Calculated properties

| Crystal | Space group | Theory | Remark | ΔE_mix vs. Pm ZrTi₂GeO₈ and Pm ZrHf₂GeO₈ [meV per atom] |
|---|---|---|---|---|
| ZrHfTiGeO8 | Pm | revPBE | doubtful: it includes the strain energy of another functional's geometry | 6.596 |